transition-state theory on rev-vdW-DF2//r2SCAN+rVV10 run on bare Ru(0001) slab, reaction [C8H17S]* + RuO4 → [C8H17S]ORuO3* at a full inhibitor layer of 1-octanethiol (bound by OctSH → C8H17S* + ½ H2; 5.7 per nm²), 1.57 nm² supercell, gas pressure 10 Pa (remark: not checked against measurements; from a constrained structure, not a true saddle; the adsorbed precursor is ionized, so this holds only at about one per cell; the top may be a constrained point on the way into the layer; with estimated vibrations) finished: log10 k_fwd (k_fwd in s⁻¹, adsorbed reactant) at 250 °C = -0.6
transition-state theory on optB88-vdW//r2SCAN+rVV10 run on Si(100)-(2×1) with one Si–OH and one Si–H per dimer and all Si–OH sites along the same edge of the row, reaction Si-H* + MoCl5 → Si-Cl* + MoHCl4, 1.18 nm² supercell, gas pressure 10 Pa (remark: r2SCAN+rVV10 missed its lab check on sticking probabilities; a lower path may exist; a lower, reacted state exists; includes a surface proton's move; with estimated vibrations) finished: log10 k_fwd (k_fwd in s⁻¹, adsorbed reactant) at 250 °C = 2.4
transition-state theory on rev-vdW-DF2//r2SCAN+rVV10 run on bare W(110) slab, reaction [C4H9S]* + Ru(EtCp)2 → EtCp* + [C4H9S]Ru(EtCp) (Ru(EtCp)2 = bis(ethylcyclopentadienyl)ruthenium) at a full inhibitor layer of butanethiol (bound by BuSH → C4H9S* + ½ H2; 6.1 per nm²), 1.48 nm² supercell, gas pressure 10 Pa (remark: not checked against measurements; an inhibitor lifts off the surface, over an unknown barrier; from a constrained structure, not a true saddle; its electronic state is in doubt; with estimated vibrations) finished: log10 k_fwd (k_fwd in s⁻¹, adsorbed reactant) at 250 °C = -65.3
transition-state theory on rev-vdW-DF2//r2SCAN+rVV10 run on bare Cu(111) slab, reaction Hf(MeCp)2Me2 → Hf(MeCp)2Me* + Me* (Hf(MeCp)2Me2 = dimethylbis(methylcyclopentadienyl)hafnium), 1.48 nm² supercell, gas pressure 10 Pa (remark: this method missed its lab check on sticking probabilities) finished: log10 k_fwd (k_fwd in s⁻¹, adsorbed reactant) at 250 °C = 3.0
transition-state theory on rev-vdW-DF2//r2SCAN+rVV10 run on clean TiN(100) surface, reaction Mo(cht)(CO)3 → C10H7MoO3* + H* (by C-H scission, on the surface's metal atoms; Mo(cht)(CO)3 = tricarbonyl(cycloheptatriene)molybdenum) at a full inhibitor layer of trimethoxy(propyl)silane (bound by Si(nPr)(OMe)3 → SiC5H13O2* + CH3O*; 1.7 per nm²), less one molecule per cell,, 1.78 nm² supercell, gas pressure 10 Pa (remark: not checked against measurements; from a constrained structure, not a true saddle; with estimated vibrations) finished: log10 k_fwd (k_fwd in s⁻¹, adsorbed reactant) at 250 °C = -2.8
transition-state theory on optB88-vdW//r2SCAN+rVV10 run on amorphous WO3, OH coverage 4.1 nm⁻² (native WOx model), reaction O-H* + MoCl5 → O-MoCl4* + HCl at a full inhibitor layer of acetic acid (bound by AcOH + OH* → C2H3O2* + H2O; 3.4 per nm²), less one molecule per cell,, 1.46 nm² supercell, gas pressure 10 Pa (remark: not checked against measurements; an unconfirmed saddle; may be too low, as electrons probably enter the slab's coarsely sampled conduction band; one patch of a glass that a learned potential made; with estimated vibrations) finished: log10 k_fwd (k_fwd in s⁻¹, adsorbed reactant) at 400 °C = 3.0
transition-state theory on ωB97M-V//r2SCAN+rVV10 run on β-Si3N4(0001) with 6.0 OH and 6.0 NH per nm², carrying the product of Ru(chd)(CO)3 → Ru(chd)(CO)2* + CO, reaction Ru(chd)(CO)2* + H2 → Ru(chd)(CO)(H2)* + CO, 1.50 nm² supercell, gas pressure 10 Pa (remark: not checked against measurements; the reference surface relaxed to a lower form; the slab has a lower form; with estimated vibrations) finished: log10 k_fwd (k_fwd in s⁻¹, adsorbed reactant) at 250 °C = -3.3
transition-state theory on rev-vdW-DF2//r2SCAN+rVV10 run on a-HfO2 slab with 6.7 surface OH per nm², reaction Hf(NMe2)4 → HfC8H24N4(H)* (in which the surface's O-H bond parts, with what it took from the surface in brackets; Hf(NMe2)4 = tetrakis(dimethylamido)hafnium) at a full inhibitor layer of dichlorodimethylsilane (bound by SiMe2Cl2 + H* → SiC2H6Cl* + HCl; 3.3 per nm²), less one molecule per cell,, 1.19 nm² supercell, gas pressure 10 Pa (remark: not checked against measurements; one patch of a glass that a learned potential made; with estimated vibrations) finished: log10 k_fwd (k_fwd in s⁻¹, adsorbed reactant) at 250 °C = 1.9
transition-state theory on rev-vdW-DF2//r2SCAN+rVV10 run on amorphous SiO2 with 4.1 OH per nm², reaction O-[C3H9Si]* + TiI4 → O-TiI3* + [C3H9Si]I at a full inhibitor layer of (dimethylamino)trimethylsilane (bound by SiMe3(NMe2) + H* → SiC3H9* + C2H7N; 2.8 per nm²), less one molecule per cell,, 1.45 nm² cell, gas at 10 Pa (remark: not checked against measurements; one patch of a glass that a learned potential made; the slab has a lower form; with estimated vibrations) finished: log10 k_fwd (k_fwd in s⁻¹, adsorbed reactant) at 400 °C = -3.7
transition-state theory on optB88-vdW//r2SCAN+rVV10 run on a-TiO2 slab with 4.1 surface OH per nm², reaction Ru(C6H6)(chd) → Ru(C6H6)* + chd (Ru(C6H6)(chd) = (benzene)(1,3-cyclohexadiene)ruthenium), 1.46 nm² supercell, gas pressure 10 Pa (remark: r2SCAN+rVV10 missed its lab check on sticking probabilities; a higher saddle may lie on the way; a lower path may exist; an upper limit; its electronic state is in doubt; one patch of a glass that a learned potential made) finished: log10 k_fwd (k_fwd in s⁻¹, adsorbed reactant) at 250 °C = 2.8
transition-state theory on optB88-vdW//r2SCAN+rVV10 run on bare a-Al2O3, reaction [C6H6N]* + HfCl4 → Cl* + [C6H6N]HfCl3 at a full inhibitor layer of aniline (bound by aniline → C6H6N* + H*; 2.7 per nm²), less one molecule per cell,, 1.11 nm² supercell, gas pressure 10 Pa (remark: not checked against measurements; from a constrained structure, not a true saddle; one patch of a glass that a learned potential made; the products lie above the transition state; with estimated vibrations) finished: log10 k_fwd (k_fwd in s⁻¹, adsorbed reactant) at 250 °C = -3.2
transition-state theory on optB88-vdW//r2SCAN+rVV10 run on disordered RuO2 layer on Ru(0001), with 3.8 OH per nm² (a model of ruthenium's native oxide), reaction HfCp(OMe)3 → Hf(OMe)3* + C5H5* (HfCp(OMe)3 = (cyclopentadienyl)trimethoxohafnium), 1.57 nm² cell, gas at 10 Pa (remark: r2SCAN+rVV10 missed its lab check on sticking probabilities; a lower path may exist; includes a change of the surface's moments; includes a rearrangement of the surface; its electronic state is in doubt; one patch of a glass that a learned potential made; with estimated vibrations) finished: log10 k_fwd (k_fwd in s⁻¹, adsorbed reactant) at 250 °C = -2.4
transition-state theory on rev-vdW-DF2//r2SCAN+rVV10 run on amorphous MoO3 with 4.1 OH per nm² (a model of molybdenum's native oxide), carrying the product of Ru(dmbd)(CO)3 → Ru(dmbd)(CO)2* + CO, reaction Ru(dmbd)(CO)2* + H2 → Ru(dmbd)(CO)(H2)* + CO, 1.46 nm² supercell, gas pressure 10 Pa (remark: not checked against measurements; from a constrained structure, not a true saddle; its electronic state is in doubt; one patch of a glass that a learned potential made; the precursor's own reaction is doubtful; with estimated vibrations) finished: log10 k_fwd (k_fwd in s⁻¹, adsorbed reactant) at 250 °C = 2.1
transition-state theory on rev-vdW-DF2//r2SCAN+rVV10 run on wurtzite CoO(0001) with 5.7 bridging OH per nm² (a model of native cobalt oxide), reaction HfCp(NMe2)3 → Hf(C5H5)(NMe2)2* + NMe2* (HfCp(NMe2)3 = (cyclopentadienyl)tris(dimethylamido)hafnium), 1.40 nm² supercell, gas pressure 10 Pa (remark: this method missed its lab check on sticking probabilities; a lower path may exist; includes a rearrangement of the surface; this method nearly closes the oxide's gap; with estimated vibrations) finished: log10 k_fwd (k_fwd in s⁻¹, adsorbed reactant) at 250 °C = 10.0
transition-state theory on rev-vdW-DF2//r2SCAN+rVV10 run on clean (001) surface of C54-type TiSi2, reaction Hf(NMe2)4 → Hf(NMe2)3* + NMe2* (Hf(NMe2)4 = tetrakis(dimethylamido)hafnium) at a full inhibitor layer of ethanol (bound by EtOH → C2H5O* + H*; 5.1 per nm²), 1.57 nm² supercell, gas pressure 10 Pa (remark: not checked against measurements; from a constrained structure, not a true saddle; the inhibitors move aside, over an unknown barrier; the slab has a lower form; with estimated vibrations) finished: log10 k_fwd (k_fwd in s⁻¹, adsorbed reactant) at 250 °C = -18.0